Ir7Mg (Fm-3m, No. 225) was studied in r²SCAN, where its real part ε1 of the complex permittivity for 633 nm light equals -22 and its imaginary part of the relative permittivity at 633 nm equals 30.

Within r²SCAN, Ag5Mg4Sc (P4/mmm, No. 123) is found to have a real part ε1 of the complex permittivity for 633 nm light of -9.4 and an imaginary part of the relative permittivity at 633 nm of 12.

Ag5Mg6 (Immm, No. 71) was studied in r²SCAN, where its real part ε1 of the complex permittivity for 633 nm light equals -14 and its imaginary part of the relative permittivity at 633 nm equals 11.

Within r²SCAN, Ga4CuPt3Ca2 (P-4m2, No. 115) is found to have a real part ε1 of the complex permittivity for 633 nm light of -14 and an imaginary part of the relative permittivity at 633 nm of 13.

Ga17In2 (R-3m, No. 166) was studied in r²SCAN, where its real part ε1 of the complex permittivity for 633 nm light equals -50 and its imaginary part of the relative permittivity at 633 nm equals 24.

Zn4AuSc5 (P4/mmm, No. 123) was studied in r²SCAN, where its real part ε1 of the complex permittivity for 633 nm light equals 0.18 and its imaginary part of the relative permittivity at 633 nm equals 15.

PtNi3La2Si4 (P-4m2, No. 115) was studied in r²SCAN, where its real part ε1 of the complex permittivity for 633 nm light equals 1.4 and its imaginary part of the relative permittivity at 633 nm equals 13.

Ga2Au5Ca2 (P4/mmm, No. 123) was studied in r²SCAN, where its real part ε1 of the complex permittivity for 633 nm light equals -15 and its imaginary part of the relative permittivity at 633 nm equals 15.

Within r²SCAN, MgIr2Al2 (P4/mbm) is found to have a real part ε1 of the complex permittivity for 633 nm light of -8.5 and an imaginary part of the relative permittivity at 633 nm of 15.

Within r²SCAN, GaCuNiSc (F-43m, No. 216) is found to have a real part ε1 of the complex permittivity for 633 nm light of -4.1 and an imaginary part of the relative permittivity at 633 nm of 16.

Within r²SCAN, Ag2RhCa8 (C2/m, No. 12) is found to have a real part ε1 of the complex permittivity for 633 nm light of -6.7 and an imaginary part of the relative permittivity at 633 nm of 8.3.

Within r²SCAN, Sc2RuSi2 (P4/mbm) is found to have a real part ε1 of the complex permittivity for 633 nm light of 8.4 and an imaginary part of the relative permittivity at 633 nm of 20.